Simulation summary

formula  case  theory  vacuum level shift relative to the unmodified surface, referenced to the electrostatic potential deep in the slab [eV]
initially bare monoclinic HfO2(-111), after replacing 1.5 O per nm² by 2 Cl each  1.31 nm² cell  RPBE//r²SCAN+rVV10  0.62